{"compound": "La2Rh", "space_group": "Pnnm", "method": "DFT (r2SCAN)", "E_f [eV/atom]": -0.6}
{"compound": "La3Ni2Au2", "space_group": "C2/m, monoclinic", "method": "AM05", "density of states N(E) averaged over approximately E_F ± 0.4 eV [states/eV per atom]": 0.741}